the gas-phase dissociative electron attachment e⁻ + PtF(acac) → PtF⁻ + acac, acac: acetylacetonato; ωB97M-V//ωB97X-D3(BJ) (remark: not checked against measurements); reaction threshold energy from thermochemistry at 0 K: 1.55 eV
defect-free Hf-O bonding site near the interface of an a-HfO2 film on a-SiO2 (model 2), 0.9 Å into the amorphous HfO2 from interface 1, total charge 0, reaction: among the atoms of Hf-O + H2, a step that breaks Hf-O and H-H and forms Hf-O, Hf-H, Hf-O and O-H; RPBE (remark: one path at one site in one model; may include a change elsewhere in the stack; the end differs between HSE06 and r2SCAN; not checked against measurements); final-state energy relative to the isolated neutral site and gas-phase H2: 2.25 eV
nickel segregated at the Mo(110)∥Ti(0001) coincidence interface, ground-state site, 1 solute atom / 1.05 nm², 15:14 surface-cell match, in-plane rotation 0.4°, strain in Ti 1.4% and -0.6%; r²SCAN (remark: an idealized interface, with no sites tried inside the Ti; the partner has distorted); r_min(Ni–Ti) measured from the solute: 2.46 Å; r_min(Ni–Mo) measured from the solute: 2.64 Å; Hirshfeld-partitioned magnetic moment of solute Ni: 0.07 μ_B; Voronoi volume V_V of solute Ni: 14.5 Å³
gas-phase dissociative ionization e⁻ + BCl2(NMe2) → BCl2 + NMe2⁺ (rearranged) + 2 e⁻; PBE0-D3(BJ)//ωB97X-D3(BJ) (remark: not checked against measurements); reaction threshold energy from thermochemistry at 0 K: 11.07 eV
Ni at the Ir(111)/β-Si3N4(0001) coincidence interface, most stable interstitial site, 1.60 nm² per solute atom, 25:3 coincidence of surface unit cells, 30° in-plane rotation, strain in Si3N4 of 3.2% and 3.2%; r²SCAN (remark: not checked against measurements; an idealized interface, with no sites tried inside the Si3N4); solute segregation energy, referenced to a substitutional site in bulk Ir (negative values favour segregation): -0.33 eV
magnesium oxide (Fm-3m), vanadium replacing Mg, charge +2, spin 1/2, about D4h symmetry, nucleus: V with 6 O at 1.90 to 1.99 Å, part of the defect and with the most spin; DD-PBE0 on HSE06 geometries (remark: transition-metal guests' couplings missed their lab check; the orbital term is left out, and may be large); A_iso(⁵¹V): -129 MHz; ⁵¹V anisotropic hyperfine coupling constant b (A_∥ = A_iso + 2b): -114 MHz
CHCNH2 adsorbed on Al/Cu-terminated η2-CuAl(001) (axes b < c < a); detailed balance with unit sticking on optB88-vdW//rev-vdW-DF2 (remark: the same calculation in rev-vdW-DF2 missed its lab check on binding energies); lg(k_des/s⁻¹) at T = 200 °C: -10.1; lg(k_des/s⁻¹) at T = 300 °C: -5.2; lg(k_des/s⁻¹) at T = 400 °C: -1.7
PF3-precovered (1.7 nm⁻²), Si-terminated NiSi2(111) with adsorbed SiH2CH3, periodic surface cell of 1.15 square nanometres; rev-vdW-DF2 (remark: an adsorbed state may be short-lived); net atoms-in-molecules (AIM) charge of the adsorbate: 0.13 e; work function shift upon adsorption: -0.04 eV; highest harmonic wavenumber of the adsorbate: 3014 cm^-1
H-terminated Si(111) (one H per surface Si atom), ordered monolayer of the alkene C9H10 (Si-H* + R-CH=CH2 → Si-CH2CH2R*, R = benzyl); optB88-vdW on rev-vdW-DF2 geometries (remark: not checked against measurements; a small difference, which magnifies errors); incremental reaction energy per added molecule (3.13 → 3.91 nm⁻², negative if exothermic): -2.1 eV; incremental reaction energy per added molecule (3.91 → 5.21 nm⁻², negative if exothermic): -0.3 eV
bare Al(111), band of the rock of CH3 bonded to Si (mixed with the antisymmetric Si-C stretch of CH3 bonded to Si; the 2nd highest in wavenumber of 3 such; 2 modes per cell) at the reacting site before the step SiMe3* → SiMe2* + Me* (earlier: SiMe3(NMe2) dissociates at its bond to NMe2), 1.1 nm² cell; r2SCAN+rVV10 (remark: such values missed their lab check in r2SCAN+rVV10); intensity-weighted mean harmonic frequency: 725 cm^-1
wurtzite aluminum nitride, C_N–Li_Al, charge 0, spin 1/2, about Cs symmetry, nucleus: C with 1 N at 1.55 Å and 4 Al at 1.90 to 2.27 Å, part of the defect and with the most spin; DD-PBE0 on HSE06 geometries (remark: this charge is never the stable one); carbon-13 contact hyperfine coupling: 47.6 MHz; anisotropic ¹³C HFC A_aniso (A∥ = A_iso + 2A_aniso): 55.1 MHz; net unpaired spin inside the atomic Voronoi polyhedron: 0.587 electrons
AlH3 adsorbed on Al-terminated Al3Ta(110) precovered with 17.9 Ta per nm², 1.4 nm² cell; rev-vdW-DF2 (remark: an adsorbed state may be short-lived); nearest-neighbour Al_ads–Ta_surf distance: 2.68 Å; nearest-neighbour H_ads–Ta_surf distance: 1.96 Å; longest Al–H bond in the adsorbed species: 1.81 Å